DFT results

Ga0.733Ru0.267As (F-43m, No. 216), random-alloy phase by DFT-r2SCAN -> formation energy per atom -0.22 eV atom⁻¹
TiBr2F (Immm, No. 71) by r2SCAN+U+rVV10 -> formation energy per atom -2.22 eV atom⁻¹